Compound  Space group  System  Method  Remark  Ionization potential (IP) [eV]
SrGeF₆  R3̄m  (112̄0)-oriented surface, 7.1 Å film  r²SCAN  -  9.93
monoclinic GeO₂  -  (001)-oriented surface, 7.0 Å film  r²SCAN  -  8.04
LuScS₂Br₂  -  freestanding sheet  HSE  -  7.46
potassium chloride (KCl₂)  C2/m  (001)-oriented surface, 8.8 Å film  GGA-PBEsol  -  7.11
LiC₂HO₂  P1̄  (010)-oriented surface, 14.1 Å film  r²SCAN  -  6.60
GeO  Pmn2₁  freestanding sheet, 1 layer  DFT-LDA  -  6.06
Cd₂Zn₃S₃Se₂  Imm2  (100)-oriented surface, 7.9 Å film  WC  -  5.76
rubidium palladium phosphide (Rb₂PdP₂)  Cmcm  (100)-oriented surface, 13.0 Å film  HSEsol  -  2.74
imiterite (Ag2HgS2)  P21/c  (010) surface, 15.7 Å film  r²SCAN  -  5.58
Hg₃Zn₂Se₂Te₃  Cm  (010)-oriented surface, 8.7 Å film  r²SCAN  -  5.37
KAsF₆  C2/m  (001)-oriented surface, 12.6 Å film  r²SCAN  -  10.15
lead cadmium sulfide (Pb₄CdS₅)  I4  (110)-oriented surface, 6.5 Å film  r²SCAN  -  4.85
In₄GaAs₃Sb₂  Cm  (010)-oriented surface, 4.4 Å film  SOGGA  -  4.95
MgZn4S4Te  R3m  (11-20) surface, 5.9 Å film  r²SCAN  -  5.85
magnesium zinc oxide (MgZn₃O₄)  I4/mmm  (100)-oriented surface, 8.5 Å film  HISS  -  6.09
Sr3Al2O6  I4/mmm  (101) surface, 7.4 Å film  GGA-PBEsol  -  4.65
Ba2YOsO6  Fm-3m  (110) surface, 11.8 Å film  HSE  not the ground state  4.17
magnesium scandium manganese sulfide (Mg₂Sc₂MnS₆)  -  slab cut parallel to the (110) plane, about 10 Å thick (on the ordered crystal's own axes)  mBEEF  -  5.42
calcium nitride (Ca₃N₂)  R3̄c  (101̄0)-oriented surface, 7.1 Å film  r²SCAN  -  2.00
hafnium tin platinum selenide (HfSn₂PtSe₈)  -  freestanding sheet  r²SCAN  -  6.00
Ge₄SeSTe₂  -  freestanding sheet  rMS-RPBEl  doubtful  4.03
MgCuAs  P3m1  (11-20) surface, 6.2 Å film  GGA-PBEsol  -  4.44
GaAl₂BP₄  P3m1  (112̄0)-oriented surface, 3.7 Å film  r²SCAN  -  5.46
Mg2CdZnO4  Cm  (010) surface, 8.3 Å film  DFT-LDA  -  5.80